First-principles data

Pb2Gd2O7 (Fd-3m) by DFT-r2SCAN -> net magnetization 0.0 Bohr magnetons per atom